Calculated properties

compound	space group	case	functional	remark	result
Ge2 Sn1 Te2 Ti1	P4mm	+1.2% uniaxial strain along [001]	HSE	-	theoretical band gap 0.00 eV
InGa3N4	P-43m	+2% uniaxial strain along [110]	r²SCAN	-	volume 12.5 Å³ per atom
KB3S5	P1	-2.4% uniaxial strain along [010]	HSE	-	theoretical smallest direct gap 3.546 eV; energy relative to the unstrained cell 5.283 meV/atom; uniaxial stress, positive in tension -3.351 GPa
Cs1 S3 Si1	P-1	+1.5% uniaxial strain along [100]	r²SCAN	without LO-TO splitting	top optical phonon 556 cm⁻¹
Br3 Cs2 Cu1 Fr2	Cmmm	-	r2SCAN+D3(BJ)	-	mean electron mass 0.55 electron masses
S4 Se6 Sn4 Ti1	P3m1	at 2 GPa	rVV10	without LO-TO splitting	top optical phonon 314 cm⁻¹
Au4 Pt5	I4/mmm	-	SCAN	-	density of states within about 0.4 eV of the Fermi level 0.849 states/eV per atom
Co2 Cu1 Ta3	P-3m1	-	HSE	doubtful: it includes the strain energy of another functional's geometry	energy of formation 0.23 eV per atom
TaZrS3Te	P3m1	-	r2SCAN+D3(BJ)	-	elastic constant C33 47.04 GPa; elastic constant C44 7.80 GPa; Poisson's ratio (Hill average) 0.279
F6 Ni1 Ta1	Fm-3m	-	PET-OMat-S (machine-learned potential)	doubtful: the cell is unstable against strain in DFT	longitudinal speed of sound in a polycrystal 3.468 km/s; transverse speed of sound in a polycrystal 1.136 km/s; elastic Debye temperature 147.3 K
CsFeF6	R-3m	-	TM	-	energy of formation -2.22 eV per atom
Ca1 Lu1 Rh2	P4/mmm	-	PET-OMat-S (machine-learned potential)	-	bulk modulus 83 GPa